DFT results

low-density a-InGaZnO4 (ρ = 5.24 g/cm³), Ga atom (bonded to 4 O; 3.35 Å from the defect) at an O vacancy holding two H (charge 0; as two H on metals; the missing O was bonded to 2 In and 2 Zn; nearest metals Zn at 2.1 Å, In at 2.2 Å, Zn at 2.6 Å, In at 3.2 Å and Ga at 3.4 Å); HSE06 on r2SCAN geometries (remark: such values missed their lab check; a learned potential made the glass; includes a lasting rearrangement of the glass); quadrupole coupling C_Q of ⁷¹Ga: -15.6 MHz
a-In–Ga–Zn–O with cation ratio In:Ga:Zn = 2:2:1, Ga atom (neighbours O at 1.88, 1.90, 1.97 and 2.12 Å; H at 1.66 Å; nearest metal Zn at 2.74 Å; 1.66 Å from the defect) at interstitial H (charge -1; as H on metal; nearest metals Ga at 1.7 Å, Zn at 1.8 Å, Zn at 2.7 Å, Ga at 3.0 Å and Ga at 3.1 Å); r2SCAN (remark: such values missed their lab check; a learned potential made the glass; usually not the lowest form at this charge); quadrupole coupling C_Q of ⁷¹Ga: -22.7 MHz; field-gradient asymmetry η: 0.85
Ga2O3 in the amorphous phase, Ga atom (bonded to 4 O; 3.40 Å from the defect) at interstitial H (charge -1; as H on metal; nearest metals Ga at 1.5 Å, Ga at 2.3 Å, Ga at 3.0 Å, Ga at 3.4 Å and Ga at 3.5 Å); LAK on r2SCAN geometries (remark: such values missed their lab check; a learned potential made the glass; usually not the lowest form at this charge; includes a lasting rearrangement of the glass; the sign means little, as η is near 1); quadrupole coupling C_Q of ⁷¹Ga: 8.8 MHz
a-In–Ga–Zn–O with cation ratio In:Ga:Zn = 3:2:1, Ga atom (bonded to 5 O; 2.71 Å from the defect) at an O vacancy holding two H (charge 0; as two H on metals; the missing O was bonded to 2 In and 1 Zn; nearest metals In at 2.0 Å, Zn at 2.3 Å, In at 2.4 Å, Ga at 2.8 Å and Ga at 3.4 Å); r2SCAN (remark: such values missed their lab check; a learned potential made the glass); quadrupole coupling C_Q of ⁷¹Ga: -24.9 MHz; field-gradient asymmetry η: 0.65
a-In–Ga–Zn–O with cation ratio In:Ga:Zn = 1:4:1, Ga atom (bonded to 4 O; 3.54 Å from the defect) at an O vacancy holding one H (charge -1; as H on metal; the missing O was bonded to 3 Ga; nearest metals Ga at 1.5 Å, Ga at 1.6 Å, Ga at 2.1 Å, Ga at 2.7 Å and Ga at 3.4 Å); LAK on r2SCAN geometries (remark: such values missed their lab check; a learned potential made the glass; metals trap two of the electrons, and in HSE06 such forms are almost never as stable as charge +1); quadrupole coupling C_Q of ⁷¹Ga: 16.9 MHz
a-In–Ga–Zn–O with cation ratio In:Ga:Zn = 3:1:2, Ga atom (neighbours O at 1.82, 1.83 and 1.86 Å; H at 1.73 Å; nearest metal Zn at 2.99 Å; 1.73 Å from the defect) at an O vacancy holding one H (charge -1; as H on metal; the missing O was bonded to 1 In, 1 Ga and 2 Zn; nearest metals Zn at 1.9 Å, Ga at 1.9 Å, Zn at 2.4 Å, In at 3.2 Å and Ga at 3.4 Å); LAK on r2SCAN geometries (remark: such values missed their lab check; a learned potential made the glass; it may ionize in a larger cell; metals trap two of the electrons, and in HSE06 such forms are almost never as stable as charge +1); quadrupole coupling C_Q of ⁷¹Ga: 21.0 MHz; field-gradient asymmetry η: 0.23
amorphous In-Ga-Zn oxide (In:Ga:Zn = 5:1:6), Ga atom (bonded to 4 O; 3.58 Å from the defect) at interstitial H (charge -1; as H on metal; nearest metals Ga at 1.6 Å, Ga at 2.4 Å, Zn at 2.4 Å, Zn at 2.9 Å and In at 3.2 Å); HSE06 on r2SCAN geometries (remark: such values missed their lab check; a learned potential made the glass; usually not the lowest form at this charge); quadrupole coupling C_Q of ⁷¹Ga: 15.8 MHz
amorphous In-Ga-Zn oxide (In:Ga:Zn = 1:2:1), Ga atom (bonded to 4 O; 2.63 Å from the defect) at interstitial H (charge -1; as a hydroxyl; nearest metals Ga at 2.3 Å, In at 2.5 Å, Ga at 2.6 Å, In at 2.8 Å and Ga at 2.9 Å); LAK on r2SCAN geometries (remark: such values missed their lab check; a learned potential made the glass; it may ionize in a larger cell; metals trap two of the electrons, and in HSE06 such forms are almost never as stable as charge +1; includes a lasting rearrangement of the glass); quadrupole coupling C_Q of ⁷¹Ga: -16.3 MHz
amorphous indium gallium oxide with an atomic In:Ga ratio of 1:2, Ga atom (bonded to 4 O; 3.19 Å from the defect) at interstitial H (charge -1; as H on metal; nearest metals In at 1.8 Å, Ga at 1.9 Å, Ga at 3.2 Å, In at 3.3 Å and Ga at 3.7 Å); r2SCAN (remark: such values missed their lab check; a learned potential made the glass; usually not the lowest form at this charge); quadrupole coupling C_Q of ⁷¹Ga: 15.3 MHz; field-gradient asymmetry η: 0.84
amorphous In-Ga-Zn oxide (In:Ga:Zn = 1:3:2), Ga atom (bonded to 4 O; 3.54 Å from the defect) at interstitial H (charge -1; as a hydroxyl; nearest metals Ga at 2.4 Å, Zn at 2.6 Å, In at 3.0 Å, Ga at 3.1 Å and Zn at 3.3 Å); r2SCAN (remark: such values missed their lab check; a learned potential made the glass; metals trap two of the electrons, and in HSE06 such forms are almost never as stable as charge +1; includes a lasting rearrangement of the glass); quadrupole coupling C_Q of ⁷¹Ga: 12.5 MHz; field-gradient asymmetry η: 0.23